First-principles data

At the r²SCAN on HSE06 geometries level, a Sr-site vacancy in tetragonal strontium titanate (charge -1, spin 1/2, about C1 symmetry, nucleus: Sr with 12 O at 2.62 to 2.87 Å, 2.72 Å from the atom with the most spin) (remark: this charge is never the stable one; some of the distortion may be the host's own; the isotropic part lacks core polarization) shows an isotropic ⁸⁷Sr hyperfine coupling a of 3.03 MHz and an axial ⁸⁷Sr hyperfine coupling b (A∥ = a + 2b) of -0.03 MHz.